Simulation summary

Formula, Space group, Method, Result
lanthanum nickel gold arsenide (La2Ni4AuAs3), P-4m2, r2SCAN meta-GGA, shortest Ni–As distance 2.35 angstrom; shortest Ni–Au distance 2.47 angstrom; shortest La–Ni distance 3.14 angstrom
CaPdAl4 intermetallic, Cmcm, r2SCAN meta-GGA, shortest Pd–Al distance 2.44 angstrom; NN Al–Al separation 2.67 angstrom; shortest Ca–Al distance 3.02 angstrom
MgCrRu2 intermetallic, P4/mmm, r2SCAN meta-GGA, shortest Cr–Ru distance 2.53 angstrom; shortest Mg–Ru distance 2.72 angstrom
strontium manganese germanide (SrMn6Ge6), Cmmm, r2SCAN meta-GGA, NN Ge–Ge separation 2.46 angstrom; shortest Mn–Ge distance 2.56 angstrom; shortest Sr–Ge distance 2.89 angstrom
cesium lanthanum actinium oxide (Cs3LaAc2O6), C2/m, r2SCAN meta-GGA, shortest La–O distance 2.49 angstrom; shortest Ac–O distance 2.55 angstrom; shortest Cs–O distance 3.15 angstrom
radium iron oxide (Ra3Fe2O6), I4/mmm, r2SCAN+U, shortest Fe–O distance 1.88 angstrom; shortest Ra–O distance 2.82 angstrom
C16H22N10O10, P-1, r2SCAN+rVV10, shortest C–H distance 1.08 angstrom; shortest O–N distance 1.22 angstrom; NN N–N separation 1.35 angstrom; shortest C–N distance 1.36 angstrom
GeLa5S4, I4/m, r2SCAN+rVV10, shortest La–S distance 2.96 angstrom; shortest La–Ge distance 2.97 angstrom
La2FeCoGe2C, Cm, r2SCAN meta-GGA, shortest Co–C distance 1.79 angstrom; shortest Fe–C distance 1.79 angstrom; shortest Co–Ge distance 2.39 angstrom; shortest Fe–Ge distance 2.40 angstrom; shortest La–C distance 2.75 angstrom
LiPd2Tl intermetallic, I4/mmm, r2SCAN meta-GGA, shortest Li–Pd distance 2.80 angstrom; shortest Pd–Tl distance 2.80 angstrom
Y6Rh2O, P21/c, r2SCAN meta-GGA, shortest Y–O distance 2.41 angstrom; shortest Y–Rh distance 2.72 angstrom
potassium dysprosium holmium selenide (K2DyHoSe4), P2/m, r2SCAN+rVV10, shortest Ho–Se distance 2.86 angstrom; shortest Dy–Se distance 2.87 angstrom; shortest K–Se distance 3.26 angstrom
FI2La, R3m, r2SCAN+rVV10, shortest La–F distance 2.47 angstrom; shortest La–I distance 3.33 angstrom
strontium plutonium chloride (Sr2PuCl8), C2/m, r2SCAN+U, shortest Pu–Cl distance 2.55 angstrom; shortest Sr–Cl distance 2.86 angstrom
C14H16Cl2GaNP2S2, P-1, r2SCAN+rVV10, shortest H–C distance 1.08 angstrom; NN C–C separation 1.39 angstrom; shortest N–P distance 1.58 angstrom; shortest P–S distance 2.07 angstrom; shortest Ga–Cl distance 2.19 angstrom
YCuSn, P63mc, r2SCAN meta-GGA, shortest Cu–Sn distance 2.69 angstrom; shortest Y–Cu distance 2.91 angstrom
Y2AuIn intermetallic, P4/mmm, r2SCAN meta-GGA, shortest Y–Au distance 3.10 angstrom; shortest Y–In distance 3.28 angstrom
thulium nickel germanide (TmNiGe2), Cmcm, r2SCAN meta-GGA, shortest Ni–Ge distance 2.26 angstrom; shortest Tm–Ge distance 3.07 angstrom
FeO12P3TiZn, R3c, r2SCAN+U, shortest P–O distance 1.50 angstrom; shortest Ti–O distance 1.88 angstrom; shortest Fe–O distance 1.91 angstrom; shortest Zn–O distance 2.13 angstrom
CsLi2Sb, Pmmn, r2SCAN+rVV10, NN Li–Li separation 2.79 angstrom; shortest Li–Sb distance 2.80 angstrom; shortest Cs–Li distance 3.63 angstrom
Ti3VCo4, P4/mmm, r2SCAN meta-GGA, shortest V–Co distance 2.54 angstrom; shortest Ti–Co distance 2.56 angstrom
FeRh4Al5, P4/mmm, r2SCAN meta-GGA, shortest Fe–Al distance 2.47 angstrom; shortest Rh–Al distance 2.55 angstrom
RhPd2In6, P-3m1, r2SCAN meta-GGA, shortest Rh–In distance 2.71 angstrom; shortest Pd–In distance 2.76 angstrom
MnNi2Rh5 intermetallic, I4/mmm, r2SCAN meta-GGA, shortest Ni–Rh distance 2.56 angstrom; shortest Mn–Rh distance 2.67 angstrom